When the Zn3SeTe2 (10-10) surface (space group #186) (3.6 Å thick layer) is calculated with HSE06, the ionization energy is 5.89 eV.
When a neutral Te vacancy (next to 4 Bi and 2 In) in InBi3Te4 (space group I4/mmm) (40-atom cell, from the pure elements) is calculated with r2SCAN, the defect formation energy is 0.16 eV.
We ran PBEsol on Co3Pt3Ni2 (space group #71) and found that its density of states within about 0.2 eV of the Fermi level is 1.210 states/eV per atom, its spin polarisation near the Fermi level is -69.09 % and its largest spin moment on one atom is 1.863 μB.
When neutral palladium on the hafnium site in Hf3PdNiAuAl3 (space group #143) (27-atom supercell, elemental reference states) is calculated with PBEsol, the defect formation energy is 0.79 eV.
When Ta3TeI7 (space group #186) is calculated with MGGAC, the hole mass (harmonic mean over directions) is 4.451 m_e.
When Nb5Pt4Cu (space group P4/mmm) is calculated with HSE06 (remark: doubtful), the density of states within about 0.2 eV of the Fermi level is 0.540 states/eV per atom.
When a neutral vacant nickel site in RhNi (space group #141) (36-atom supercell, Rh-rich conditions) is calculated with BEEF-vdW (remark: doubtful: it includes the strain energy of another functional's geometry), the defect formation energy is 1.21 eV.
When a tellurium-for-bromine substitution in Li4CuNBr2 (space group #71) (substituted fraction x = 1/10) is calculated with HLE16, the net spin moment of the cell is 0.997 μB and the largest spin moment on one atom is 0.168 μB.
We ran r2SCAN+SOC on the Au2Ag (100) surface (space group #62) (5.8 Å thick layer) and found that its surface energy is 1.13 J/m2.
We ran r2SCAN on BaSrCaLaTe4 (space group #10) and found that its energy of formation is -1.94 eV/atom.
When BaSrZnBi2 (space group #36) is calculated with HSE06, the calculated band gap is 0.45 eV.
When the Pd8AgGa2 (110) surface (space group #12) (7.6 Å thick layer) is calculated with LDA, the density of states within about 0.2 eV of the Fermi level is 0.524 states/eV per atom.
We ran HSE06 on V4C3 (space group #166) (remark: doubtful: it includes the strain energy of another functional's geometry) and found that its energy of formation is -0.64 eV/atom.
We ran PET-MAD-S 1.6 (machine-learned potential) on the (010) surface of Ga2SeTe2 (space group Cc) (7.0 Å film) and found that its surface energy is 0.51 J/m2.
We ran r2SCAN+rVV10 on a cobalt-for-platinum substitution in Zr4PtCu (space group #123) (substituted fraction x = 1/4) and found that its substitution energy is 1.72 eV.
We ran r2SCAN-L on the (11-20) surface of Sr2PdGa3 (space group P-6m2) (8.7 Å film) and found that its density of states within about 0.2 eV of the Fermi level is 0.735 states/eV per atom.